Computed values

| crystal | symmetry | system | theory | remark | result |
|---|---|---|---|---|---|
| InGaZnO4 in a low-density amorphous state at 4.75 g/cm³ | - | Ga atom (neighbours O at 1.79, 1.83 and 1.85 Å; nearest metal Ga at 2.90 Å; 1.86 Å from the defect) at an O vacancy (charge +1; the missing O was bonded to 2 Ga and 1 Zn; nearest metals Ga at 1.7 Å, Ga at 1.9 Å, Zn at 2.3 Å, Ga at 3.6 Å and In at 3.8 Å) | r²SCAN | not checked against measurements; a learned potential made the glass; this method's Ga and In couplings were 30 to 70% too small in two measured radicals; the isotropic part lacks core polarization; this form is never the stable one in HSE06 | ⁶⁹Ga isotropic hyperfine coupling constant 647 MHz; principal value of A(⁶⁹Ga) with the smallest magnitude 606 MHz; ⁶⁹Ga hyperfine tensor eigenvalue of second-largest magnitude 608 MHz; principal ⁶⁹Ga HFCC (largest in magnitude) 727 MHz |
| alpha-quartz SiO2 | P3221 | B on Si's site next to a vacancy of O, charge 0, spin 1/2, about C1 symmetry, nucleus: O with 1 B at 1.36 Å and 1 Si at 1.62 Å, 3.55 Å from the atom with the most spin | HSE06 | - | isotropic ¹⁷O HFCC -6.70 MHz; ¹⁷O dipolar hyperfine coupling T (A∥ = a_iso + 2T) -1.52 MHz; electric quadrupole interaction constant eQV_zz/h of O-17 -5.85 MHz; ηQ 0.39; N↑ − N↓ in the atom's Voronoi cell 0.016 electrons; integrated s spin density inside the atomic PAW sphere 0.001 electrons |